DFT results

crystal  symmetry  case  method  remark  result
Ti5Co3Al2  P4/mmm, No. 123  (101) facet, film 11.3 angstroms in thickness  BEEF-vdW  doubtful: it includes the strain energy of another functional's geometry  surface energy 2.24 J/m2
Mn2Rh3Si  Cmmm, No. 65  (010) facet, film 12.6 angstroms in thickness  HSE06  -  work function 4.55 eV
HfRuSb  F-43m  neutral Hf-on-Sb antisite, 24-atom cell  LDA  -  density of states within about 0.4 eV of the Fermi level 0.855 states/eV per atom
CaC12  P6/mmm, No. 191  -  r2SCAN+D3(BJ)  -  formation energy -0.10 eV/atom
CeRuSn  C2/m, No. 12  -  r2SCAN+SOC  doubtful: it includes the strain energy of another functional's geometry  formation energy -0.70 eV/atom
CoI3  C2/m  -  r2SCAN+rVV10  -  lattice constant a 6.643 Å; lattice constant b 11.51 Å; lattice constant c 6.792 Å; density 5.900 g/cm³; mean distance to the nearest neighbour 2.590 Å; β of the conventional cell 107.6 °
α-PbO2-type SnO2  -  Sn-site Re, 1 of 8 replaced  r2SCAN+D3(BJ)  -  net spin moment of the cell 3 μB
Pt7Cu  Fm-3m, No. 225  Pt-site Re (next to 12 Pt), 1 of 28 replaced  r2SCAN+rVV10  doubtful  substitution energy -1.11 eV
Ta4GaAlC2  P-6m2, No. 187  (11-20) facet, film 7.7 angstroms in thickness  PBEsol  -  surface energy 3.03 J/m2
Pd7SnGe2  I4/mmm  (100) surface, 4.0 Å film  HISS  doubtful  density of states within about 0.2 eV of the Fermi level 0.264 states/eV per atom
CrFe3Sb4  P-3m1, No. 164  (10-10) facet, film 6.8 angstroms in thickness  r²SCAN  -  calculated band gap 0.00 eV
Ba2AuSb  -  (110) film, about 12 Å thick (on the ordered crystal's own axes), with As for the outermost Sb  r²SCAN  -  calculated smallest direct gap 0.866 eV